Relaxed structures from a DFT study of AlH(CH3) adsorbed on Al-terminated RuAl(100) precovered with 3.1 (Cp) per nm²

They can include metastable forms and reference structures, such as a clean host or a free molecule. Learned potentials proposed many of the starting structures, and made any amorphous part.

A slab (Al73C26H29Ru54), relaxed in rev-vdW-DF2 with the first 72 atoms held:
182
Lattice="12.6974 0 0 0 12.6974 0 0 0 27.5" pbc="T T F"
Al 0 0 6
Al 4.233 0 6
Al 8.465 0 6
Al 2.116 2.116 6
Al 6.349 2.116 6
Al 10.581 2.116 6
Al 0 4.233 6
Al 4.233 4.233 6
Al 8.465 4.233 6
Al 2.116 6.349 6
Al 6.349 6.349 6
Al 10.581 6.349 6
Al 0 8.465 6
Al 4.233 8.465 6
Al 8.465 8.465 6
Al 2.116 10.581 6
Al 6.349 10.581 6
Al 10.581 10.581 6
Ru 2.116 0 7.496
Ru 6.349 0 7.496
Ru 10.581 0 7.496
Ru 0 2.116 7.496
Ru 4.233 2.116 7.496
Ru 8.465 2.116 7.496
Ru 2.116 4.233 7.496
Ru 6.349 4.233 7.496
Ru 10.581 4.233 7.496
Ru 0 6.349 7.496
Ru 4.233 6.349 7.496
Ru 8.465 6.349 7.496
Ru 2.116 8.465 7.496
Ru 6.349 8.465 7.496
Ru 10.581 8.465 7.496
Ru 0 10.581 7.496
Ru 4.233 10.581 7.496
Ru 8.465 10.581 7.496
Al 0 0 8.993
Al 4.233 0 8.993
Al 8.465 0 8.993
Al 2.116 2.116 8.993
Al 6.349 2.116 8.993
Al 10.581 2.116 8.993
Al 0 4.233 8.993
Al 4.233 4.233 8.993
Al 8.465 4.233 8.993
Al 2.116 6.349 8.993
Al 6.349 6.349 8.993
Al 10.581 6.349 8.993
Al 0 8.465 8.993
Al 4.233 8.465 8.993
Al 8.465 8.465 8.993
Al 2.116 10.581 8.993
Al 6.349 10.581 8.993
Al 10.581 10.581 8.993
Ru 2.116 0 10.489
Ru 6.349 0 10.489
Ru 10.581 0 10.489
Ru 0 2.116 10.489
Ru 4.233 2.116 10.489
Ru 8.465 2.116 10.489
Ru 2.116 4.233 10.489
Ru 6.349 4.233 10.489
Ru 10.581 4.233 10.489
Ru 0 6.349 10.489
Ru 4.233 6.349 10.489
Ru 8.465 6.349 10.489
Ru 2.116 8.465 10.489
Ru 6.349 8.465 10.489
Ru 10.581 8.465 10.489
Ru 0 10.581 10.489
Ru 4.233 10.581 10.489
Ru 8.465 10.581 10.489
Al 8.483 0.017 11.95
Al 0.013 4.22 11.948
Al 10.571 6.349 11.943
Al 4.223 12.676 11.94
Al 2.095 2.122 11.953
Al 6.372 2.136 11.953
Al 10.575 2.096 11.97
Al 8.447 4.238 11.978
Al 4.244 4.285 11.998
Al 6.325 6.339 12.011
Al 2.158 6.361 12.004
Al 4.233 8.446 12.02
Al 8.452 8.441 11.961
Al 0.011 8.475 11.955
Al 2.115 10.572 11.991
Al 6.321 10.56 11.954
Al 10.604 10.591 11.962
Al 12.694 12.694 11.968
Ru 4.245 2.102 13.408
Ru 8.475 10.568 13.426
Ru 6.341 0.006 13.455
Ru 8.444 2.111 13.536
Ru 12.691 2.108 13.53
Ru 2.115 4.247 13.54
Ru 10.565 4.212 13.456
Ru 12.695 6.341 13.478
Ru 6.349 8.448 13.531
Ru 2.127 8.484 13.545
Ru 10.564 8.459 13.494
Ru 12.693 10.583 13.536
Ru 2.125 12.685 13.515
Ru 10.587 0.009 13.562
Ru 6.385 4.222 13.561
Ru 8.488 6.361 13.555
Ru 4.211 10.635 13.568
Ru 4.228 6.34 13.936
Al 2.154 2.105 14.745
Al 12.645 4.222 14.748
Al 12.679 8.462 14.728
Al 6.389 10.592 14.739
Al 8.439 12.648 14.741
Al 4.248 0.078 14.846
Al 4.253 4.065 14.828
Al 10.6 6.315 14.759
Al 10.531 10.569 14.835
Al 0.023 12.692 14.802
Al 6.306 2.086 14.865
Al 10.557 2.152 14.867
Al 8.534 4.212 14.925
Al 6.491 6.332 14.888
Al 1.983 6.382 14.915
Al 8.464 8.541 14.894
Al 4.236 8.644 14.905
Al 2.097 10.632 15.022
Al 4.434 6.651 16.517
H 4.276 8.383 16.636
H 1.521 5.046 16.945
H 1.589 9.384 16.92
H 7.299 6.269 16.966
C 5.788 1.792 17.132
C 8.687 9.087 17.146
C 1.782 10.452 17.119
C 4.828 0.712 17.152
H 9.228 1.649 17.222
C 9.696 2.632 17.209
C 8.985 3.893 17.179
C 9.891 9.883 17.229
H 12.343 11.224 17.163
C 3.544 1.276 17.307
C 5.051 2.998 17.331
H 10.898 9.478 17.332
H 5.067 12.354 17.293
H 2.616 0.717 17.401
H 6.845 1.682 17.386
C 3.678 2.682 17.401
H 7.926 3.98 17.433
C 6.3 6.492 17.388
H 8.664 8.024 17.399
C 7.592 9.981 17.379
C 11.055 2.896 17.452
H 5.503 3.977 17.47
C 9.958 4.902 17.483
C 1.88 5.935 17.469
H 6.545 9.686 17.475
C 9.516 11.22 17.457
C 8.096 11.283 17.524
H 11.841 2.148 17.568
H 2.858 3.374 17.579
C 11.217 4.304 17.602
H 9.739 5.96 17.638
C 0.648 11.254 17.588
H 10.199 12.056 17.608
H 0.066 7.191 17.688
H 7.504 12.173 17.736
H 12.144 4.814 17.854
H 6.413 7.462 17.897
C 1.097 6.974 17.977
C 3.204 6.026 18.093
H 3.814 10.222 18.075
C 2.841 10.714 18.085
H 6.167 5.728 18.173
H 3.749 5.121 18.383
C 1.039 11.978 18.698
C 1.861 7.712 18.922
C 3.115 7.133 19.021
C 2.397 11.63 19.013
H 0.423 12.689 19.251
H 1.527 8.608 19.442
H 3.927 7.474 19.662
H 2.982 12.056 19.828

A slab (Al73C26H29Ru54), relaxed in rev-vdW-DF2 with the first 72 atoms held:
182
Lattice="12.6974 0 0 0 12.6974 0 0 0 27.5" pbc="T T F"
Al 0 0 6
Al 4.233 0 6
Al 8.465 0 6
Al 2.116 2.116 6
Al 6.349 2.116 6
Al 10.581 2.116 6
Al 0 4.233 6
Al 4.233 4.233 6
Al 8.465 4.233 6
Al 2.116 6.349 6
Al 6.349 6.349 6
Al 10.581 6.349 6
Al 0 8.465 6
Al 4.233 8.465 6
Al 8.465 8.465 6
Al 2.116 10.581 6
Al 6.349 10.581 6
Al 10.581 10.581 6
Ru 2.116 0 7.496
Ru 6.349 0 7.496
Ru 10.581 0 7.496
Ru 0 2.116 7.496
Ru 4.233 2.116 7.496
Ru 8.465 2.116 7.496
Ru 2.116 4.233 7.496
Ru 6.349 4.233 7.496
Ru 10.581 4.233 7.496
Ru 0 6.349 7.496
Ru 4.233 6.349 7.496
Ru 8.465 6.349 7.496
Ru 2.116 8.465 7.496
Ru 6.349 8.465 7.496
Ru 10.581 8.465 7.496
Ru 0 10.581 7.496
Ru 4.233 10.581 7.496
Ru 8.465 10.581 7.496
Al 0 0 8.993
Al 4.233 0 8.993
Al 8.465 0 8.993
Al 2.116 2.116 8.993
Al 6.349 2.116 8.993
Al 10.581 2.116 8.993
Al 0 4.233 8.993
Al 4.233 4.233 8.993
Al 8.465 4.233 8.993
Al 2.116 6.349 8.993
Al 6.349 6.349 8.993
Al 10.581 6.349 8.993
Al 0 8.465 8.993
Al 4.233 8.465 8.993
Al 8.465 8.465 8.993
Al 2.116 10.581 8.993
Al 6.349 10.581 8.993
Al 10.581 10.581 8.993
Ru 2.116 0 10.489
Ru 6.349 0 10.489
Ru 10.581 0 10.489
Ru 0 2.116 10.489
Ru 4.233 2.116 10.489
Ru 8.465 2.116 10.489
Ru 2.116 4.233 10.489
Ru 6.349 4.233 10.489
Ru 10.581 4.233 10.489
Ru 0 6.349 10.489
Ru 4.233 6.349 10.489
Ru 8.465 6.349 10.489
Ru 2.116 8.465 10.489
Ru 6.349 8.465 10.489
Ru 10.581 8.465 10.489
Ru 0 10.581 10.489
Ru 4.233 10.581 10.489
Ru 8.465 10.581 10.489
Al 8.482 0.017 11.95
Al 0.012 4.22 11.947
Al 10.571 6.349 11.943
Al 4.223 12.676 11.94
Al 2.094 2.122 11.952
Al 6.373 2.136 11.953
Al 10.575 2.096 11.97
Al 8.446 4.238 11.978
Al 4.244 4.285 11.997
Al 6.325 6.339 12.011
Al 2.158 6.361 12.004
Al 4.233 8.447 12.02
Al 8.451 8.44 11.961
Al 0.011 8.475 11.954
Al 2.115 10.572 11.991
Al 6.321 10.561 11.954
Al 10.603 10.591 11.962
Al 12.694 12.694 11.968
Ru 4.245 2.102 13.407
Ru 8.474 10.567 13.425
Ru 6.341 0.006 13.456
Ru 8.444 2.112 13.537
Ru 12.692 2.107 13.529
Ru 2.114 4.247 13.54
Ru 10.563 4.211 13.458
Ru 12.694 6.341 13.477
Ru 6.348 8.448 13.531
Ru 2.126 8.484 13.546
Ru 10.564 8.459 13.493
Ru 12.692 10.582 13.534
Ru 2.125 12.685 13.514
Ru 10.586 0.009 13.561
Ru 6.384 4.222 13.561
Ru 8.488 6.361 13.556
Ru 4.211 10.635 13.568
Ru 4.226 6.34 13.938
Al 2.154 2.105 14.746
Al 12.644 4.222 14.746
Al 12.678 8.462 14.727
Al 6.389 10.592 14.74
Al 8.439 12.648 14.74
Al 4.248 0.078 14.847
Al 4.252 4.065 14.828
Al 10.6 6.316 14.757
Al 10.53 10.569 14.834
Al 0.023 12.691 14.801
Al 6.304 2.086 14.864
Al 10.559 2.15 14.867
Al 8.532 4.213 14.928
Al 6.489 6.332 14.886
Al 1.981 6.381 14.917
Al 8.464 8.541 14.895
Al 4.236 8.645 14.905
Al 2.096 10.632 15.021
Al 4.43 6.654 16.519
H 4.275 8.386 16.637
H 1.525 5.027 16.937
H 1.577 9.389 16.919
H 7.291 6.28 16.972
C 5.775 1.79 17.135
C 8.684 9.083 17.145
C 1.772 10.456 17.119
C 4.813 0.712 17.15
H 9.148 1.657 17.213
C 9.646 2.625 17.213
C 8.976 3.907 17.183
C 9.884 9.885 17.23
H 12.335 11.233 17.155
C 3.53 1.278 17.305
C 5.04 2.997 17.332
H 10.893 9.485 17.334
H 5.05 12.354 17.295
H 2.601 0.721 17.398
H 6.831 1.677 17.388
C 3.666 2.684 17.401
C 11.015 2.842 17.44
H 7.922 4.028 17.445
C 6.291 6.493 17.397
H 8.666 8.02 17.398
C 7.585 9.971 17.377
H 5.494 3.975 17.473
C 9.985 4.885 17.483
C 1.869 5.922 17.459
H 6.539 9.671 17.472
C 9.502 11.22 17.459
C 8.082 11.276 17.524
H 11.775 2.069 17.557
H 2.848 3.377 17.579
C 11.223 4.247 17.593
H 9.802 5.949 17.639
C 0.638 11.261 17.582
H 10.181 12.059 17.61
H 0.038 7.155 17.664
H 7.486 12.163 17.735
H 12.168 4.725 17.842
H 6.401 7.46 17.913
C 1.071 6.953 17.958
C 3.189 6.032 18.089
H 3.799 10.22 18.083
C 2.828 10.715 18.089
H 6.163 5.724 18.178
H 3.742 5.133 18.388
C 1.027 11.985 18.694
C 1.82 7.705 18.904
C 3.081 7.142 19.012
C 2.383 11.633 19.014
H 0.412 0 19.245
H 1.473 8.598 19.419
H 3.886 7.497 19.655
H 2.966 12.058 19.831

A slab (Al73C26H29Ru54), relaxed in rev-vdW-DF2 with the first 72 atoms held:
182
Lattice="12.6974 0 0 0 12.6974 0 0 0 27.5" pbc="T T F"
Al 0 0 6
Al 4.233 0 6
Al 8.465 0 6
Al 2.116 2.116 6
Al 6.349 2.116 6
Al 10.581 2.116 6
Al 0 4.233 6
Al 4.233 4.233 6
Al 8.465 4.233 6
Al 2.116 6.349 6
Al 6.349 6.349 6
Al 10.581 6.349 6
Al 0 8.465 6
Al 4.233 8.465 6
Al 8.465 8.465 6
Al 2.116 10.581 6
Al 6.349 10.581 6
Al 10.581 10.581 6
Ru 2.116 0 7.496
Ru 6.349 0 7.496
Ru 10.581 0 7.496
Ru 0 2.116 7.496
Ru 4.233 2.116 7.496
Ru 8.465 2.116 7.496
Ru 2.116 4.233 7.496
Ru 6.349 4.233 7.496
Ru 10.581 4.233 7.496
Ru 0 6.349 7.496
Ru 4.233 6.349 7.496
Ru 8.465 6.349 7.496
Ru 2.116 8.465 7.496
Ru 6.349 8.465 7.496
Ru 10.581 8.465 7.496
Ru 0 10.581 7.496
Ru 4.233 10.581 7.496
Ru 8.465 10.581 7.496
Al 0 0 8.993
Al 4.233 0 8.993
Al 8.465 0 8.993
Al 2.116 2.116 8.993
Al 6.349 2.116 8.993
Al 10.581 2.116 8.993
Al 0 4.233 8.993
Al 4.233 4.233 8.993
Al 8.465 4.233 8.993
Al 2.116 6.349 8.993
Al 6.349 6.349 8.993
Al 10.581 6.349 8.993
Al 0 8.465 8.993
Al 4.233 8.465 8.993
Al 8.465 8.465 8.993
Al 2.116 10.581 8.993
Al 6.349 10.581 8.993
Al 10.581 10.581 8.993
Ru 2.116 0 10.489
Ru 6.349 0 10.489
Ru 10.581 0 10.489
Ru 0 2.116 10.489
Ru 4.233 2.116 10.489
Ru 8.465 2.116 10.489
Ru 2.116 4.233 10.489
Ru 6.349 4.233 10.489
Ru 10.581 4.233 10.489
Ru 0 6.349 10.489
Ru 4.233 6.349 10.489
Ru 8.465 6.349 10.489
Ru 2.116 8.465 10.489
Ru 6.349 8.465 10.489
Ru 10.581 8.465 10.489
Ru 0 10.581 10.489
Ru 4.233 10.581 10.489
Ru 8.465 10.581 10.489
Al 10.576 6.355 11.941
Al 4.221 12.676 11.944
Al 8.49 0.018 11.957
Al 12.691 0.003 11.98
Al 2.087 2.128 11.957
Al 6.374 2.131 11.953
Al 10.581 2.095 11.978
Al 0.016 4.21 11.956
Al 8.444 4.235 11.968
Al 4.239 4.284 11.993
Al 6.323 6.342 12.006
Al 2.151 6.357 11.998
Al 4.233 8.446 12.016
Al 8.452 8.444 11.96
Al 0.008 8.475 11.956
Al 2.119 10.576 11.974
Al 6.324 10.564 11.952
Al 10.595 10.596 11.957
Ru 4.243 2.1 13.405
Ru 10.572 4.22 13.436
Ru 8.463 10.57 13.42
Ru 2.105 0.008 13.51
Ru 6.346 0.002 13.467
Ru 8.452 2.108 13.537
Ru 2.108 4.251 13.539
Ru 12.693 6.345 13.492
Ru 8.487 6.37 13.542
Ru 2.127 8.471 13.538
Ru 6.343 8.453 13.532
Ru 10.564 8.455 13.502
Ru 12.674 10.608 13.519
Ru 10.617 0.027 13.585
Ru 12.686 2.072 13.572
Ru 6.372 4.224 13.555
Ru 4.242 10.634 13.561
Ru 4.218 6.344 13.938
Al 12.681 8.485 14.725
Al 8.463 12.655 14.746
Al 2.153 2.116 14.757
Al 6.306 2.083 14.846
Al 4.24 4.066 14.817
Al 8.527 4.222 14.847
Al 12.642 4.207 14.754
Al 10.597 6.306 14.77
Al 2.098 10.616 14.806
Al 6.411 10.591 14.78
Al 10.516 10.573 14.786
Al 4.236 0.079 14.851
Al 10.554 2.184 14.918
Al 6.487 6.335 14.868
Al 1.978 6.374 14.928
Al 8.461 8.54 14.9
Al 4.228 8.65 14.915
Al 0.047 12.668 15.049
Al 4.425 6.642 16.509
H 4.276 8.384 16.64
H 7.248 6.218 16.935
H 11.67 11.705 16.937
H 1.388 5.202 17.03
H 1.101 10.09 16.957
C 4.676 0.62 17.112
C 10.304 2.72 17.147
C 8.542 9.028 17.132
C 5.72 1.621 17.165
C 9.179 3.627 17.245
C 12.68 12.065 17.169
H 2.468 0.815 17.318
C 3.439 1.294 17.255
C 7.344 9.804 17.32
C 9.647 9.939 17.308
H 4.818 12.248 17.285
H 6.772 1.417 17.372
H 10.224 1.651 17.365
C 3.687 2.678 17.384
C 5.089 2.875 17.361
H 8.139 3.318 17.361
C 11.479 3.502 17.39
C 6.26 6.413 17.395
H 8.616 7.967 17.384
H 6.33 9.406 17.37
H 10.691 9.639 17.421
C 1.027 11.073 17.431
H 12.49 3.103 17.475
H 5.615 3.814 17.509
C 9.685 4.914 17.504
C 1.854 6.085 17.472
C 7.709 11.141 17.526
C 9.13 11.223 17.531
H 2.921 3.431 17.552
C 11.101 4.842 17.565
H 0.205 7.571 17.578
H 9.092 5.805 17.695
H 7.026 11.963 17.726
H 9.714 12.117 17.745
H 11.771 5.668 17.791
C 1.198 7.247 17.895
H 6.395 7.332 17.986
H 6.133 5.584 18.112
C 3.172 6.069 18.11
C 0.104 0.326 18.255
H 12.133 1.164 18.432
H 3.667 5.139 18.406
C 1.763 11.48 18.533
C 2.034 7.952 18.797
H 2.646 10.983 18.934
C 3.209 7.231 18.962
C 1.182 12.68 19.05
H 1.791 8.904 19.261
H 4.051 7.512 19.595
H 1.553 0.546 19.905
